Calculated properties

| formula | symmetry | system | theory | remark | result |
|---|---|---|---|---|---|
| amorphous multicomponent oxide with In, Ga and Zn cations in a mole ratio of 3:1:2 | - | Ga atom (bonded to 4 O; 2.79 Å from the defect) at an O vacancy holding two H (charge 0; as two H on metals; the missing O was bonded to 2 In, 1 Ga and 1 Zn; nearest metals In at 2.1 Å, In at 2.1 Å, Ga at 2.3 Å, Zn at 2.8 Å and Ga at 3.3 Å) | r²SCAN | not checked against measurements; a learned potential made the glass; includes a lasting rearrangement of the glass; with the core hole its sign may differ | initial-state Ga 1s binding-energy shift (relative to its element's mean in the defect-free film) 0.16 eV; initial-state Ga 1s binding-energy shift (relative to the same atom without the defect) 0.04 eV |
| WSi2 | I4/mmm | suspended 0.46 nm diameter [100]-oriented nanowire, 4 atoms per repeat, as W2Si2, 300 K, current along the wire | PBEsol + non-self-consistent spin-orbit coupling on rescaled r²SCAN geometries | not checked against measurements; the relaxation wasn't fully converged; functionals differ widely on its moments; run without spin, though it may be magnetic | ballistic conductance 3.98 G₀; ballistic conductance per cross-sectional area 1.85 ×10¹⁵ S/m²; ratio to the bulk's ballistic conductance per area 14.1; ratio to the bulk's conductivity (at the same constant relaxation time) 14.0 |